| Compound | Space group | Case | Functional | Remark | Result | experiment |
|---|---|---|---|---|---|---|
| ZnGa2TiN4 | Pmn21 | - | r2SCAN | - | density ρ 5.48 g cm⁻³; energy relative to competing phases 28 meV per atom; E_coh per atom 4.70 eV/atom | - |
| TiNbO3N | Imm2 | - | r2SCAN | - | density ρ 4.58 g cm⁻³; energy relative to competing phases 65 meV per atom; E_coh per atom 6.66 eV/atom | - |
| LuHBr | #129 | - | r2SCAN+rVV10 | - | net magnetic moment μ 0.0 μ_B/atom | - |
| MgTiH4 | R-3m | - | the RPA on formation and cohesion (on PBE's orbitals) | - | formation energy E_f at the RPA level -0.31 eV/atom; cohesive energy in the random-phase approximation 2.84 eV/atom | - |
| ZrNI | P21/c | - | r2SCAN+rVV10 | - | density ρ 5.27 g cm⁻³; energy relative to competing phases -131 meV per atom; E_coh per atom 5.74 eV/atom | ZrNI (FeOCl type, Pmmn): density 5.31 g/cm³ (X-ray density, X-ray powder diffraction) |
| Rb3Au7 | #65 | - | PBEsol | - | density ρ 10.12 g cm⁻³; DOS(EF) 0.23 per eV per atom | - |
| CsBOS | #160 | - | r2SCAN+rVV10 | without LO-TO splitting | highest phonon wavenumber at q = 0 (without LO–TO splitting) 1212 cm^-1 | - |
| calcium titanium trioxide | #161 | temperature: 300 | Boltzmann equation in r2SCAN | - | directionally averaged lattice contribution to the thermal conductivity at room temperature (DFT, r2SCAN) 5 W m⁻¹ K⁻¹ | CaTiO3 (Pnma): thermal conductivity 4.7 W/(m K) (ceramic, 298 K, 2.2% porosity) |